First-principles data

Q: What does r2SCAN+rVV10 give for a vacancy of O at the 180° domain wall on (010) in polar orthorhombic (Pca21) HfO2 (with the tetragonal pattern kept and the polar layers in register, at -1% biaxial strain across the polar axis, charge +2, defect at (0.25, 0.25, 0.25) of the non-polar parent's cell, 4-fold O site, one defect per 53 Å² of wall, wall moving with oxygen staying in its cation tetrahedron) (remark: not checked against measurements; the wall slides freely from some places; uncorrected for its images' field, which can attract the wall)?
A: The highest overall climb for the wall to pass the defect (easier direction) is 1.103 eV and the highest overall climb for the wall to pass the defect (harder direction) is 1.103 eV.

Task: estimate the r2SCAN on r2SCAN+rVV10 geometries result for Ca_Pb at the 90° head-to-tail (101) DW in tetragonal PbTiO₃ (defect of charge 0 located at (0, 0, 0) in the paraelectric parent cell, one per 89 Å² of wall area) (remark: not checked against measurements; a lower bound).
Answer: highest overall climb for the wall to pass the defect (easier direction) 0.140 eV, highest overall climb for the wall to pass the defect (harder direction) 0.144 eV and barrier for the same area of wall without the defect 0.047 eV

Q: What does HSE06 on r2SCAN+rVV10 geometries give for La dopant on the Hf site at the 180° (010) domain wall in orthorhombic Pca2_1 HfO₂ (with the tetragonal pattern kept and the polar layers in register, at -1% biaxial strain across the polar axis, charge -1, defect at (0, 0, 0) of the non-polar parent's cell, one defect per 53 Å² of wall, wall moving with oxygen staying in its cation tetrahedron) (remark: not checked against measurements; the wall slides freely from some places; uncorrected for its images' field, which can attract the wall)?
A: The highest overall climb for the wall to pass the defect (easier direction) is 0.435 eV and the highest overall climb for the wall to pass the defect (harder direction) is 0.673 eV.

Task: estimate the PBEsol on r2SCAN+rVV10 geometries result for a vacancy of O at the 180° domain wall on (100) in polar orthorhombic (Pca21) ZrO2 (with the tetragonal pattern kept and the polar layers in register, charge +2, defect at (0.25, 0.75, 0.25) of the non-polar parent's cell, 3-fold O site, one defect per 51 Å² of wall, wall moving with oxygen staying in its cation tetrahedron) (remark: not checked against measurements; the defect changes its form as the wall passes; a layer can be half reversed, so the wall's places are only nominal; the wall slides freely from some places; the fixed cell favours places midway through a step; depends on the cell's width; uncorrected for its images' field, which can attract the wall).
Answer: highest overall climb for the wall to pass the defect (easier direction) 0.693 eV and highest overall climb for the wall to pass the defect (harder direction) 0.701 eV

Q: What does HSE06 on r2SCAN+rVV10 geometries give for N dopant on the O site at the 180° (010) domain wall in orthorhombic Pca2_1 Hf₀.₅Zr₀.₅O₂ (DW with no tetragonal-mode reversal or polar-layer shift, alternating (001) cation planes, charge state -1, 3-coordinate O site at (0.25, 0.75, 0.25) of the nonpolar parent, 53 Å² of DW per defect, DW migration with O kept inside its cation tetrahedron) (remark: not checked against measurements; the wall slides freely from some places; uncorrected for its images' field, which can attract the wall)?
A: The highest overall climb for the wall to pass the defect (easier direction) is 0.394 eV and the highest overall climb for the wall to pass the defect (harder direction) is 0.420 eV.

Q: What does r2SCAN on r2SCAN+rVV10 geometries give for a substitutional Y atom occupying the Hf site at the (011) wall between head-to-tail 90° domains in polar orthorhombic HfO₂ (Pca21) (twin variants related by abc → acb, charge state -1, defect coordinates (0.5, 0.5, 0) referred to the paraelectric parent cell, one defect in 74 Å² of wall, wall moves by O displacements within the original cation tetrahedra) (remark: not checked against measurements; the periodic cell distorts the wall's potential step; the wall slides freely from some places; uncorrected for its images' field, which can attract the wall)?
A: The highest overall climb for the wall to pass the defect (easier direction) is 0.161 eV and the highest overall climb for the wall to pass the defect (harder direction) is 0.186 eV.

Task: estimate the r2SCAN on r2SCAN+rVV10 geometries result for Mg in place of Al paired with Hf in place of Al at the 180° domain wall on (10-10) in wurtzite AlN (the zigzag inversion boundary IDB*, charge 0, defect at (0.333, 0.667, 0) and (-0.333, 0.333, -0.5) of the non-polar parent's cell, one defect per 93 Å² of wall, wall moving held flat) (remark: not checked against measurements).
Answer: highest overall climb for the wall to pass the defect (easier direction) 3.158 eV, highest overall climb for the wall to pass the defect (harder direction) 3.248 eV and barrier for the same area of wall without the defect 3.110 eV

Q: What does LDA on r2SCAN+rVV10 geometries give for Mg in place of Ga paired with O in place of N at the 180° domain wall on (21-30) in wurtzite GaN (an IDB* with a kink every 2½ cells, whose step moves those kinks, charge 0, defect at (0.333, 0.667, 0) and (-0.333, 0.333, 0) of the non-polar parent's cell, one defect per 87 Å² of wall) (remark: not checked against measurements)?
A: The highest overall climb for the wall to pass the defect (easier direction) is 1.427 eV, the highest overall climb for the wall to pass the defect (harder direction) is 1.463 eV and the barrier for the same area of wall without the defect is 1.146 eV.

Task: estimate the r2SCAN+rVV10 result for Al dopant on the Hf site at the 180° (010) domain wall in orthorhombic Pca2_1 Hf₀.₅Zr₀.₅O₂ (tetragonal distortion pattern retained, polar layers in registry, cations ordered in alternating (001) planes, q = -1, defect at fractional coordinates (0, 0, 0) of the nonpolar parent, 53 Å² of wall per defect, wall migration without O atoms leaving their cation tetrahedra) (remark: not checked against measurements; the wall slides freely from some places; uncorrected for its images' field, which can attract the wall).
Answer: highest overall climb for the wall to pass the defect (easier direction) 0.523 eV and highest overall climb for the wall to pass the defect (harder direction) 0.523 eV

Q: What does HSE06 on r2SCAN+rVV10 geometries give for Mg dopant on the Hf site at the 180° (010) domain wall in orthorhombic Pca2_1 Hf₀.₅Zr₀.₅O₂ (tetragonal distortion pattern retained, polar layers in registry, cations ordered in alternating (001) planes, q = -2, defect at fractional coordinates (0, 0, 0) of the nonpolar parent, 53 Å² of wall per defect, wall migration without O atoms leaving their cation tetrahedra) (remark: not checked against measurements; the wall slides freely from some places; uncorrected for its images' field, which can attract the wall)?
A: The highest overall climb for the wall to pass the defect (easier direction) is 0.322 eV and the highest overall climb for the wall to pass the defect (harder direction) is 0.329 eV.

Task: estimate the r2SCAN on r2SCAN+rVV10 geometries result for Mg in place of Al paired with O in place of N at the 180° domain wall on (21-30) in wurtzite AlN (an IDB* with a kink every 2½ cells, whose step moves those kinks, charge 0, defect at (0.333, 0.667, 0) and (-0.333, 0.333, 0) of the non-polar parent's cell, one defect per 82 Å² of wall) (remark: not checked against measurements).
Answer: highest overall climb for the wall to pass the defect (easier direction) 1.235 eV, highest overall climb for the wall to pass the defect (harder direction) 1.274 eV and barrier for the same area of wall without the defect 1.027 eV

Task: estimate the PBEsol on r2SCAN+rVV10 geometries result for paired Sc_Al and V_N at the 180° DW on (213̄0) in wz-AlN (IDB* wall with one kink per 2.5 unit cells, moving by kink propagation, q = +1, defect sites (0.333, 0.667, 0) and (-0.333, 0.333, 0) in the non-polar parent cell, wall area per defect 82 Å²) (remark: not checked against measurements; uncorrected for its images' field, which can attract the wall).
Answer: highest overall climb for the wall to pass the defect (easier direction) 1.290 eV and highest overall climb for the wall to pass the defect (harder direction) 1.304 eV

Q: What does LDA on r2SCAN+rVV10 geometries give for wurtzite AlN with Si on an Al site and C on an N site, paired, at the 180° domain wall on (213̄0) (IDB* wall with one kink per 2.5 unit cells, moving by kink propagation, q = 0, defect sites (0.333, 0.667, 0) and (-0.333, 0.333, 0) in the non-polar parent cell, wall area per defect 82 Å²) (remark: not checked against measurements)?
A: The highest overall climb for the wall to pass the defect (easier direction) is 1.404 eV, the highest overall climb for the wall to pass the defect (harder direction) is 1.473 eV and the barrier for the same area of wall without the defect is 0.976 eV.

Q: What does PBEsol on r2SCAN+rVV10 geometries give for Gd in place of Hf at the head-to-tail 90° domain wall on (011) in polar orthorhombic (Pca21) HfO2 (a twin that exchanges b and c, by the operation (a,c,b), charge -1, defect at (0, 0, 0) of the non-polar parent's cell, one defect per 74 Å² of wall, wall moving with oxygen staying in its cation tetrahedron) (remark: not checked against measurements; the periodic cell distorts the wall's potential step; the wall slides freely from some places; uncorrected for its images' field, which can attract the wall)?
A: The highest overall climb for the wall to pass the defect (easier direction) is 0.262 eV and the highest overall climb for the wall to pass the defect (harder direction) is 0.299 eV.

Q: What does LDA on r2SCAN+rVV10 geometries give for an O vacancy at the 180° domain wall on (010) in polar orthorhombic (Pca2₁) Hf₀.₅Zr₀.₅O₂ (DW with no tetragonal-mode reversal or polar-layer shift, alternating (001) cation planes, charge state +2, 4-coordinate O site at (0.25, 0.25, 0.25) of the nonpolar parent, 53 Å² of DW per defect, DW migration with O kept inside its cation tetrahedron) (remark: not checked against measurements; the wall slides freely from some places; uncorrected for its images' field, which can attract the wall)?
A: The highest overall climb for the wall to pass the defect (easier direction) is 0.936 eV and the highest overall climb for the wall to pass the defect (harder direction) is 1.012 eV.

Task: estimate the LDA on r2SCAN+rVV10 geometries result for Si dopant on the Hf site at the 180° (010) domain wall in orthorhombic Pca2_1 HfO₂ (tetragonal mode preserved across the wall, polar layers in registry, charge state 0, defect at (0, 0, 0) in the nonpolar parent cell, one defect per 53 Å² of wall, wall motion with O remaining inside its cation tetrahedron) (remark: not checked against measurements; the wall slides freely from some places).
Answer: highest overall climb for the wall to pass the defect (easier direction) 1.048 eV and highest overall climb for the wall to pass the defect (harder direction) 1.050 eV